reaction AlH(N(CH3)3)* → AlH* + N(CH3)3* on Al/Cu-terminated η2-CuAl(001) (axes b < c < a)
functional: rev-vdW-DF2
aluminum-nitrogen distance in the activated complex (bond being broken): 3.16 angstrom
imaginary frequency of the transition state (magnitude, rigid slab): 37 cm⁻¹
net Bader charge of the adsorbate at the transition state: -0.25 e
change in forward activation energy on including zero-point energy: -0.08 eV

non-crystalline Ga-Zn oxide of metal composition Ga:Zn = 5:1, Ga atom (bonded to 4 O; 2.58 Å from the defect) at interstitial H (charge +1; as a hydroxyl; nearest metals Ga at 2.3 Å, Ga at 2.4 Å, Ga at 2.6 Å, Zn at 2.6 Å and Ga at 3.1 Å)
functional: LAK on r2SCAN geometries
remark: such values missed their lab check; a learned potential made the glass
nuclear quadrupole coupling constant C_Q of ⁷¹Ga: 14.3 MHz

3C-SiC, Mo$_{\mathrm{i}}$ diffusion, path: the lowest for long-range travel, charge +1
functional: hybrid DFT (HSE06)
remark: not checked against measurements
ΔP$_{min}$, lowest principal value of the transition-state elastic dipole tensor less the orientational average of the ground-state one (P > 0 for expansion): -3.1 eV
ΔP$_{2}$ (ΔP$_{1}$ ≤ ΔP$_{2}$ ≤ ΔP$_{3}$), principal values of the saddle-point elastic dipole minus the orientation-averaged ground-state dipole, positive = expansive: -1.7 eV
largest eigenvalue of ΔP$_{ij}$ = P$_{ij}$(saddle) − ⟨P$_{ij}$(ground state)⟩ averaged over orientations (positive for lattice expansion): 5.9 eV

polar o-HfO$_{2}$ (010) (bulk Pmn2_1, free-standing slab, 6 cation layers), hkl in the 3.4 × 5.1 × 3.8 Å cell setting, 1 H$_{2}$O/26 Å² adsorbed on each face
functional: r2SCAN+rVV10
remark: the same calculation in HSE06 missed its lab check; sensitive to the arrangement of H; the k-mesh can miss a band edge
E$_{vac}$ − E$_{VBM}$(bulk) averaged over both surfaces: 6.79 eV

Mo (Im-3m), randomly placed Rh atoms on Mo sites, 3.0 per 100 lattice sites
functional: r2SCAN on PBEsol geometries
estimated relative weight of Mo states in the Fermi-level PDOS: 93 %
estimated relative weight of Rh states in the Fermi-level PDOS: 8 %

C (Fd$\bar{3}$m), Pd$_{\mathrm{C}}$, total magnetic moment 0 μB for q = +2 and 1 μB for q = +1
functional: hybrid DFT (HSE06)
remark: such values missed their lab check
energy released on relaxing charge state +2 from the equilibrium geometry of charge state +1 to its own: 0.26 eV
Huang–Rhys factor in charge state +2, starting from the geometry of charge state +1: 7.3
effective phonon energy at charge +2, +2/+1 configuration coordinate: 36 meV
energy released on relaxing charge state +1 from the equilibrium geometry of charge state +2 to its own: 0.27 eV
Huang–Rhys factor in charge state +1, starting from the geometry of charge state +2: 7.4
effective phonon energy at charge +1, +2/+1 configuration coordinate: 36 meV

gas-phase ligand transfer Ta(N(CH$_{3}$)$_{2}$)5 + BH$_{3}$ -> TaH(N(CH$_{3}$)$_{2}$)4 + BH$_{2}$N(CH$_{3}$)$_{2}$
functional: ωB97X-D3(BJ)
ΔS$_{TS}$ (298 K, 1 bar, singlet, step 2 of 2, vs. separated reactants): -156.4 J/(mol K)
ΔZPE‡ relative to separated reactants (singlet path, step 2 of 2): 15.6 kJ/mol

In-Ga-Zn oxide (amorphous, 1:2:1 metal atomic ratio), O atom (bonded to 1 In, 1 Ga and 1 Zn; 2.41 Å from the defect) at an O vacancy with two H 2.2 and 4.7 Å away (charge +2; as one H on metal and a hydroxyl; the missing O was bonded to 2 In, 1 Ga and 1 Zn; the metals nearest to the vacant site are Zn at 2.0 Å, Ga at 2.1 Å, In at 2.5 Å, In at 2.9 Å and Ga at 3.2 Å)
functional: HSE06 on r2SCAN geometries
remark: such values missed their lab check; a learned potential made the glass
¹⁷O QCC (C_Q): 5.75 MHz

initially bare WO$_{3}$(001) (monoclinic phase) + 3.7 HBr/nm² adsorbed, removal of one surface atom as WO2Br2(g), A = 1.08 nm² per surface cell
functional: RPBE//r2SCAN+rVV10
remark: not checked against measurements; an upper bound
minimum removal energy over the sites sampled, any ligands coming from the surface: 0.63 eV

α-quartz GeO$_{2}$, Fe$_{\mathrm{i}}$ diffusion, path: the lowest for long-range travel along one line, charge +3
functional: DFT (PBEsol)
remark: not checked against measurements
migration energy: 0.40 eV
activation volume for migration (positive when the barrier increases with pressure): 3.5 Å^3

CHC adsorbed on Ru(10-15) precovered with 8.9 O per nm², 1.35 nm² cell
functional: rev-vdW-DF2
remark: the layer rearranges into a higher form than its reference, and a lower one may exist; the search may have missed a lower arrangement of the layer
shortest C-Ru distance (adsorbate C, surface Ru): 2.03 angstrom
d(C–C) in the adsorbate: 1.39 angstrom
C–H bond length in the adsorbate: 1.10 angstrom

Al$_{2}$O$_{3}$ on InGaZnO$_{4}$ (both amorphous), O atom (bonded to 1 W at 1.78 Å and 2 Zn at 2.07 to 2.30 Å; bonded to the added W; 5.3 Å into the amorphous InGaZnO4 from the interface) at W on Ga's site with added H (charge +4; 6.7 Å into the amorphous InGaZnO4 from the interface) in a stack
functional: HSE06 ΔSCF
remark: atoms' shifts narrowly missed their lab check; one small model of the interface; includes a wider rearrangement of the stack
O 1s chemical shift relative to the same atom in the absence of the defect: 0.85 eV

Si2N2O (Cmc21), Ti on Si's site, net spin 0 μB at charge 0 and 1 μB at charge -1
functional: HISS
ΔQ in the one-dimensional configuration coordinate diagram (0/-1): 1.69 amu^½ Å
max. atomic displacement, 0/-1: 0.22 angstrom

3C-SiC(001) 2×1 covered by H, neutral P atom on C's site, lateral cell area of 1.52 nm²
functional: RPBE//r2SCAN+rVV10
remark: r2SCAN+rVV10 missed its lab check; a carrier lies partly on the slab's underside
segregation energy from layer 8 to layer 2, negative if favorable: -0.43 eV
segregation energy from the eighth atomic layer to the fourth atomic layer (between the dimer rows) (negative if favourable): 0.00 eV
segregation energy from the eighth atomic layer to the fourth atomic layer (under a dimer row) (negative if favourable): 0.45 eV
energy of the substituent in layer 6 relative to layer 8 (negative if favourable): 0.19 eV

clean Ir(111) surface, C atom (bonded to O and Co, and to Ir of the surface; one of 3 alike) of intact adsorbed Co(CO)3(NO), θ = 0.98 nm⁻²
functional: r2SCAN ΔSCF on r2SCAN+rVV10 geometries
remark: not checked against measurements; at best metastable, as a reacted form is lower
C 1s BE shift (adsorbate-free surface WF added, ref. C bound to O and Co in Co(CO)$_{3}$(NO) gas): -2.37 eV
initial-state part of the C 1s shift (relative to C bonded to O and Co in gaseous Co(CO)3(NO), after adding the adsorbate-free surface's work function): 0.64 eV
final-state (screening) part of the C 1s shift (relative to C bonded to O and Co in gaseous Co(CO)3(NO), after adding the adsorbate-free surface's work function): -3.01 eV

alpha-quartz SiO2 (P3221), Ga on Si's site next to Sn on Si's site, charge 0, spin 1/2, about C1 symmetry, nucleus: Si with 4 O at 1.60 to 1.62 Å, 3.79 Å from the atom with the most spin
functional: r2SCAN on HSE06 geometries
site spin magnetisation (Voronoi-cell integration): -0.001 electrons

gaseous S(OH)(OtBu), name: (tert-butoxo)(hydroxo)sulfur
functional: binary-encounter-Bethe (BEB) theory on G0W0 levels//ωB97X-D3(BJ)
remark: this method missed its lab check
peak total electron-impact ionisation cross-section: 18.8 Å²

a 2-atom Mn cluster on a free monolayer of MoS2, with one top S in 16 missing, unreacted with the surface
functional: HSE06+D3(BJ)//r2SCAN+rVV10
remark: the same calculation in r2SCAN+rVV10 missed its lab check; only one of the forms has an atom in the vacancy; the heaped form may be barely stable, or a saddle; its magnetic state differs between methods; the flat form isn't level
energy of the heaped or upright form relative to the flat-lying form: 2.49 eV

gaseous SiH3(tBu), name: (tert-butyl)silane
functional: binary-encounter-Bethe (BEB) theory on G0W0 levels//ωB97X-D3(BJ)
remark: not checked against measurements
100 eV total electron ionisation (EI) cross-section: 15.6 Å²
200 eV total electron ionisation (EI) cross-section: 12.0 Å²
500 eV total electron ionisation (EI) cross-section: 6.88 Å²
1000 eV total electron ionisation (EI) cross-section: 4.13 Å²

ZnInGaO4 (R3m), K on Zn's site
functional: hybrid DFT (HSE06)
off-centre displacement of the K atom at charge +1: 0.11 angstrom

HfSSe/SnS$_{2}$ heterobilayer (HfSSe on top, ordered Se-Hf-S from the bottom) at the midpoint between the AbC AcB and AbC BaC stackings, stacking listed bottom to top, anions in uppercase, layers strained to a common in-plane lattice constant
functional: rev-vdW-DF2
remark: not checked against measurements
dipole potential step (upper vacuum relative to lower vacuum): 51.1 mV

fcc Al Σ3(112)[1$\bar{1}$0] symmetric tilt GB with F solute, substitutional (Al replaced), solute loading 5.12 atoms per nm²
functional: LAK + Landauer transport
remark: the same calculation in r2SCAN missed its lab check on pure metals' clean boundaries; the solute changed the boundary's structure; may not be converged
Δγ$_{GB}$ (specific resistance change from the clean GB): 0.392 fΩ m²
ASR (area-specific resistance): 0.743 fΩ m²
average reflection probability R: 50.7 %
area-normalized Landauer conductance: 0.6825 ×10¹⁵ S/m²

fluorite CaF$_{2}$, H$_{\mathrm{i}}$, total magnetic moment 1 μB for q = 0 and 0 μB for q = -1
functional: DFT (r2SCAN)
remark: one charge is never the lowest (negative U)
ΔQ in the one-dimensional configuration coordinate diagram (0/-1): 2.74 amu^½ Å
max. atomic displacement, 0/-1: 0.14 angstrom

Ti$_{2}$AlC (P6$_{3}$/mmc), Li$_{\mathrm{Ti}}$
functional: DFT (r2SCAN)
remark: not checked against measurements; a structure wasn't relaxed in its final electronic state
defect formation energy of dissolved Li, chemical potentials fixed by bulk Li and bulk Ti: 3.00 eV

wurtzite AlN, O$_{\mathrm{N}}$, charge -1, Cs symmetry, atom: the defect's O, with 3 Al as neighbours
functional: PBEsol at r2SCAN's lattice
largest wavenumber from the one-atom partial Hessian (rest of the lattice frozen): 676 cm⁻¹

Zn$_{2}$SnO$_{4}$ (P$_{4122}$) with substitutional Zr_Sn on 6.25% of Sn sites, 7.7×10²⁰ /cm³, periodically repeated neutral dopants, lattice constants fixed at the undoped r2SCAN values, no SOC
functional: LAK on r2SCAN geometries
remark: not checked against measurements
computed band gap E$_{g}$ of the undoped host: 2.267 eV
computed energy gap between the highest occupied and lowest unoccupied bands of the doped cell on the k-point mesh: 2.345 eV

V$_{2}$N (P$\bar{3}$1m), Ge$_{\mathrm{i}}$
functional: PBEsol on r2SCAN geometries
remark: not checked against measurements
solution energy of Ge relative to bulk Ge: 4.84 eV

α-Ga2O3 (R-3c) with Ge on 1.56% of the Ga sites (6.5×10²⁰ cm⁻³), periodic array of neutral dopants, at the undoped r2SCAN lattice, no spin-orbit coupling
functional: LAK on r2SCAN geometries
remark: not checked against measurements
doping-induced valence band edge shift (aligned at the host cores): -0.019 eV
fraction of spectral weight preserved at the valence band edge: 98 %
germanium character of the valence band edge: 0.0 %
ΔE$_{CBM}$ (doped minus undoped, host cores aligned): -0.073 eV
unfolded spectral weight of the conduction band minimum: 99 %
Ge character of the CBM: 2.0 %

gaseous FeCpMe(CO)2, name: dicarbonyl(cyclopentadienyl)(methyl)iron
functional: binary-encounter-Bethe (BEB) theory on G0W0 levels//ωB97X-D3(BJ)
remark: not checked against measurements
8 eV total electron ionisation (EI) cross-section: 0.0102 Å²
10 eV total electron ionisation (EI) cross-section: 0.538 Å²
12 eV total electron ionisation (EI) cross-section: 1.48 Å²
15 eV total electron ionisation (EI) cross-section: 3.37 Å²
20 eV total electron ionisation (EI) cross-section: 8.06 Å²
30 eV total electron ionisation (EI) cross-section: 15.7 Å²

β-Ga$_{2}$O$_{3}$, As$_{\mathrm{Ga}}$, charge +1, spin 1/2, on the Ga site with 4 O at a mean 1.84 Å, about Cs symmetry, nucleus: Ga with 6 O at 1.92 to 2.11 Å, 3.54 Å from the atom with the most spin, mean of 2 alike
functional: DD-PBE0 on HSE06 geometries
remark: this charge is never the stable one; the isotropic part lacks core polarization
⁶⁹Ga isotropic hyperfine coupling: 50.5 MHz
⁶⁹Ga anisotropic hyperfine parameter b (A∥ = a + 2b): 2.19 MHz

initially bare anatase TiO2(001), after adsorbing 1.6 HCl per nm², 1.28 nm² cell
functional: r2SCAN+rVV10
remark: a rebuilt layer, which a real surface needn't reach; from a provisional projection; the starting surface has a lower form
⟨ICOHP⟩ of intact Ti–O back bonds, before modification, surface Ti sites taking up 1 added Cl: -5.12 eV
final-state average ICOHP of the unbroken back bonds to O of surface Ti atoms having 1 added Cl neighbors: -4.85 eV

GaN capped with Si$_{3}$N$_{4}$ on its polar surfaces, N dangling bond (backed by two Si) (charge 0; spin moment 1 μB; 3.3 Å into the amorphous Si3N4 from the interface at the Ga face (0001) of GaN; nearest its centre are N at 0.0 Å, Si at 1.7 Å and Si at 1.7 Å) in a stack
functional: PBEsol on HSE06 geometries
remark: atoms' shifts narrowly missed their lab check; one small model of the interface
defect-induced Si 2p core-level binding energy shift (initial-state approximation, mean of 2 atoms at 3.4 Å from the defect centre): 0.01 eV